Crystal & Symmetry & System & Method & Remark & Result & observed \\
\hline
Al$_{3}$GaN$_{3}$P & P1 & - & DFT-PBEsol & - & configurational energy (Pm ordering taken as zero) -15.26 meV per atom & - \\
MgGaF$_{5}$ & C2/c & - & DFT-HSE06 & - & shortest bond length from F to its first coordination sphere 1.825 angstrom; largest F–ligand distance in the first coordination shell 2.064 angstrom & - \\
NaCrSe$_{2}$ & P$\bar{3}$m1 & - & DFT-r2SCAN & - & elastic tensor component C$_{33}$ 88.91 GPa; elastic tensor component C$_{44}$ 27.72 GPa; maximum local spin moment 3.084 Bohr magnetons; orbital moment of the most magnetic element 0.003 Bohr magnetons; ν (Hill average) 0.236; polycrystalline longitudinal elastic wave velocity v$_{l}$ 4.613 km/s & NaCrSe2 (R-3m): ordered moment 2.36 μB (for Cr, powder neutron diffraction) \\
NbFeAs & P$\bar{6}$2m & - & SevenNet-0 (machine-learned potential) & not the ground state & Hill shear modulus 31.49 GPa; Young's modulus E in the Hill approximation 89.90 GPa; elastic tensor component C$_{11}$ 226.0 GPa; elastic tensor component C$_{12}$ 185.5 GPa; elastic tensor component C$_{13}$ 194.6 GPa; elastic tensor component C$_{33}$ 276.2 GPa & - \\
MgTiAg$_{4}$ & Cmmm & - & r2SCAN+SOC & - & mean density of states in a window of roughly ±0.2 eV centred on E$_{F}$ 0.440 states/eV per atom & - \\
Ta$_{4}$RuCo$_{7}$ & P2/m & - & GAM & - & mean density of states in a window of roughly ±0.4 eV centred on E$_{F}$ 1.378 states/eV per atom; spin polarization P close to the Fermi level -22.50 %; maximum local spin moment 1.241 Bohr magnetons & - \\
K$_{4}$NaLiB$_{2}$P$_{4}$ & Cm & - & SCAN & - & hole eff. mass (directional harmonic avg.) 1.166 m_0; median of the energy distribution of optical transitions 4.589 eV & - \\
Ca4V3O10 & I4/mmm & - & DFT-r2SCAN & - & volumetric mass density 4.090 g/cm³; average nearest-neighbor distance 2.026 angstrom; length of lattice vector a 3.772 angstrom; c 27.01 angstrom; d$_{avg}$ (Ca site to first-shell neighbours) 2.629 angstrom & - \\
C$_{32}$H$_{34}$N$_{2}$O$_{2}$S$_{2}$ & P$\bar{1}$ & at 4.5 GPa & r2SCAN+rVV10 & doubtful & electron band mass 1.48 m_0 & - \\
CuPt-ordered In$_{2}$AsSb & - & - & DFT-r2SCAN & - & total-energy difference E − E_P4/nmm -235.6 meV per atom & - \\
PbSi$_{8}$C & R3m & - & PET-MAD-S 1.6 (machine-learned potential) & without LO-TO splitting & highest-frequency Γ mode without LO–TO splitting 754 cm⁻¹ & - \\
HfNi$_{2}$Si$_{2}$ & I4/mmm & +0.5% uniaxial strain along [110] & DFT-r2SCAN & - & cell volume per atom 13 A^3/atom & - \\
EuPt & P63/mmc & - & PET-OMat-S (machine-learned potential) & without LO-TO splitting & highest-frequency Γ mode without LO–TO splitting 130 cm⁻¹ & - \\
HfTe$_{2}$ & P6$_{3}$mc & - & r2SCAN+D3(BJ) & - & bulk modulus B$_{0}$ 26 GPa & - \\
CoPtSe4 & P2/c & - & rVV10 & - & cell volume per atom 20 A^3/atom & - \\
BaCaRh4In2 & P2/m & +1.2% biaxial strain in the (001) plane & PET-OMat-S (machine-learned potential) & - & ΔE vs. the undeformed cell 1.967 meV per atom; mean in-plane stress σ$_{∥}$ (positive = tensile) 1.055 GPa & - \\